{"formula": "wurtzite CdS", "sg": "P63mc", "case": "La on Cd's site", "xc": "DD-RSH-CAM", "nearest-neighbor La-S distance (charge state +1) [Å]": 2.72, "off-center distance of the La dopant, charge state +1 [Å]": 0.49}
{"formula": "SiC(CH3)(NCH3)2 adsorbed on Ir(111)", "xc": "RPBE//rev-vdW-DF2", "remark": "the same calculation in rev-vdW-DF2 missed its lab check", "formation energy relative to CH4(g), NH3(g), SiH4(g) and H2(g) [eV]": 6.74}
{"formula": "gaseous HfCl4(PH3)", "case": "name: tetrachloro(phosphine)hafnium", "xc": "binary-encounter-Bethe (BEB) theory on Hartree-Fock orbitals with an ωB97M-V threshold", "remark": "not checked against measurements; Hartree-Fock's electronic state may differ from DFT's", "total ionisation cross section σ_ion for 12 eV electrons [Å²]": 0.207, "total ionisation cross section σ_ion for 15 eV electrons [Å²]": 2.07, "total ionisation cross section σ_ion for 20 eV electrons [Å²]": 7.21, "total ionisation cross section σ_ion for 30 eV electrons [Å²]": 13.8, "total ionisation cross section σ_ion for 50 eV electrons [Å²]": 18.9, "total ionisation cross section σ_ion for 70 eV electrons [Å²]": 19.8}
{"formula": "the midpoint of the slip by 1/3[1-100] on (0001) in a random hcp Ru0.75Re0.25 alloy", "case": "without segregation", "xc": "RPBE on r2SCAN geometries", "remark": "not checked against measurements", "generalized stacking fault energy (GSFE) [mJ/m²]": 892}
{"formula": "second Si–N cleavage intermediate of Si(NH2)2F-NHSiH3 (SiN_x cluster model) in aqueous medium with H3PO4 as the attacking reagent", "case": "1 further explicit water, etchant at 1 mol/L, associative path; at this point: adduct", "xc": "ωB97M-V/SMD//B3LYP-D4", "Wiberg bond order (WBO) of the silicon–nitrogen bond to the leaving group": 0.81, "IAO charge on the central Si atom [e]": 1.85, "IAO charge on the leaving N [e]": -1.19, "bond order (Wiberg) of the new Si–O linkage": 0.65}
{"formula": "cleavage of the Si–N bond by aqueous HF2⁻ in the Si(NH2)3-N(CH3)2 cluster model of SiCN", "case": "3 further explicit waters, etchant at 1 mol/L, associative path", "xc": "ωB97M-V/SMD//B3LYP-D4", "remark": "this method missed its lab check", "reactant complex (RC) electronic energy relative to infinitely separated reactants [kJ mol⁻¹]": -73.0, "Eel(TS1, Si-F formation) − Eel(separated reactants) [kJ mol⁻¹]": -59.9, "electronic energy of the intermediate adduct with respect to the isolated reactants [kJ mol⁻¹]": -115.8, "electronic energy of the second saddle point (Si-N breaking) relative to the separated-reactant asymptote [kJ mol⁻¹]": -84.4, "relative electronic energy of the product complex (separated reactants set to zero) [kJ mol⁻¹]": -110.8}
{"formula": "TiB2", "sg": "#191", "case": "Ni_Ti center", "xc": "RPBE on r2SCAN geometries", "remark": "not checked against measurements; may not be converged with the cell's size", "solution energy of Ni relative to bulk Ni and bulk Ti [eV]": 4.37}
{"formula": "hydrogenated amorphous silicon carbonitride (SiCN:H) with 21% H (modelled as Si46N32C26H28)", "case": "reaction Si-C + HF → Si-F + H-C of one molecule with one Si-C bond, at one 1.91 Å bond picked as typical, with the attacked Si bonded to 2 N and 2 C, and the leaving C to 1 H and 3 Si at angles of 97°, 112° and 127° to the bond, in the product", "xc": "r2SCAN+rVV10", "remark": "the glass is a bond-switching model", "leaving-group distance d(Si–C_lg) at the attacked Si [Å]": 2.96, "Si–F_mol distance at the attacked Si [Å]": 1.65, "separation of the migrating hydrogen from the molecule-derived fluorine [Å]": 2.20, "distance between the leaving-group carbon and the transferring hydrogen [Å]": 1.09}
{"formula": "gaseous HfF3(NMe2)", "case": "name: (dimethylamido)trifluorohafnium", "xc": "ωB97X-D3(BJ)", "ZPE [eV]": 2.389}
{"formula": "IrAl(110) (CsCl structure type) covered by a thin melt-quenched TiN overlayer", "case": "layer of 43 atoms per nm², mean of 2 samples, 101 Å² surface cell", "xc": "DFT-r2SCAN", "remark": "not checked against measurements; a learned potential made the layer; so thin a layer can crystallize, which makes the result depend on the cell; a wider cell would probably scatter more", "fraction of reflected electrons with conserved in-plane wavevector": 0.86, "R_inter (fraction of electrons reflected into another band)": 0.06}
{"formula": "gas-phase reaction LaCp2(NiPr2) → LaCp2 + NiPr2", "xc": "PBE0-D3(BJ)", "remark": "not checked against measurements", "reaction enthalpy for bond cleavage at 298 K [kJ mol⁻¹]": 333.8, "ΔS(298 K, 1 bar) for the reaction [J/(mol K)]": 190}
{"formula": "Ge", "sg": "#227", "case": "Frank partial at the edge of a vacancy-type faulted loop, Burgers vector 1/3⟨111⟩, line along ⟨110⟩, fault plane (111), lowest core structure found, dipole array with cores 16 Å apart", "xc": "DFT-r2SCAN", "remark": "not checked against measurements; the cell has little or no gap, so it may not be converged; a split core, whose energy depends on the cell", "dislocation core energy per unit length (core radius rc = b) [eV/Å]": 0.617, "E_core + Eel + ESF per unit length of dislocation [eV/Å]": 0.860}
{"formula": "In-Ga-O in the amorphous phase (In:Ga at. ratio 2:1)", "case": "O atom (bonded to 2 In and 2 Ga; 3.65 Å from the defect) at interstitial H (charge +1; as a hydroxyl; nearest metals In at 2.5 Å, In at 2.6 Å, Ga at 2.6 Å, In at 2.6 Å and In at 2.7 Å)", "xc": "DFT-r2SCAN", "remark": "not checked against measurements; a learned potential made the glass; without the cell's charged background, about 0.2 eV higher per unit of positive charge; with the core hole its sign may differ", "initial-state oxygen 1s core-electron binding energy minus its mean value in the film without defects [eV]": 0.14, "ΔEB(O 1s, initial state) with respect to the same site in the defect-free cell [eV]": 0.05}
{"formula": "amorphous In-Ga-Zn-O (In:Ga:Zn = 4:1:1)", "case": "In atom (bonded to 4 O; 3.10 Å from the defect) at an O vacancy (charge +2; the missing O was bonded to 3 In and 1 Ga; nearest metals In at 2.2 Å, Ga at 2.2 Å, In at 2.4 Å, In at 2.7 Å and Zn at 3.0 Å)", "xc": "DFT-r2SCAN", "remark": "such values missed their lab check, which had only other elements; a learned potential made the glass; includes a lasting rearrangement of the glass", "quadrupole coupling constant C_Q of ¹¹⁵In [MHz]": -65, "quadrupolar asymmetry parameter ηQ": 0.76}
{"formula": "Sc3RhC4", "sg": "#12", "case": "r2SCAN structure, axes c < a < b", "xc": "r2SCAN + Boltzmann transport with a constant relaxation time", "remark": "this method missed its lab check on Hall coefficients for a constant mean free path; so anisotropic that a polycrystal's value can lie far from the mean", "directionally averaged low-field Hall coefficient R0 at T = 295 K [×10⁻¹⁰ m³/C]": 12.6}
{"formula": "hydroxylated monoclinic HfO2(001), with 7.6 bridging OH per nm²", "case": "C atom (in C5H7O2; bonded to H and 2 C) of reacted acetylacetone (enol) (split into C5H7O2 (on Hf) and H (on O)), coverage 0.95 per nm²", "xc": "r2SCAN+rVV10", "remark": "other products may be lower", "carbon–hydrogen bond length [Å]": 1.08, "shortest C–C bond length [Å]": 1.39, "longest C–C bond length [Å]": 1.41, "z coordinate relative to the highest non-hydrogen atom of the slab without adsorbate [Å]": 3.2}